Formula & System & Functional & Remark & Result \\
\hline
adsorbate-free β-Si3N4(0001) & surface Si atom (bonded to 3 N, and to C of the adsorbate; 0.2 Å below the adsorbate-free surface's top heavy atom) beside intact adsorbed dicobalt hexacarbonyl tert-butylacetylene, areal coverage of 0.67 per square nanometer & r2SCAN+rVV10 & the surface is metastable, as it has a lower form; partly dissociated, with a bond stretched by over 18%; at best metastable, as a reacted form is lower; a bond of the surface opens & shortest bond length Si-N 1.75 Å; longest bond length Si-N 1.83 Å; bond length Si-C (to the adsorbate) 1.80 Å \\
pristine palladium (111) substrate & Si atom (bonded to 2 N and 2 C) of intact adsorbed SiMe2(NMe2)2, areal coverage of 0.95 per square nanometer & r2SCAN+rVV10 & - & shortest bond length Si-N 1.79 Å; longest bond length Si-N 1.80 Å; shortest bond length Si-C 1.85 Å; longest bond length Si-C 1.87 Å; height above the adsorbate-free surface's top heavy atom 3.2 Å \\